compound	system	theory	remark	⁶⁷Zn C_Q [MHz]
amorphous InGaZnO4 of low density (5.53 g/cm³)	Zn atom (bonded to 4 O at 1.91 to 2.11 Å), defect-free, quenched sample 3	HSE06 on r2SCAN geometries	such values missed their lab check; a learned potential made the glass; the sign means little, as η is near 1	22.4